Simulation summary

Q: What does HSE06 give for Sc2LiCu2 (I4/mmm) (remark: without LO-TO splitting)?
A: The highest-frequency Γ mode without LO–TO splitting is 356 1/cm.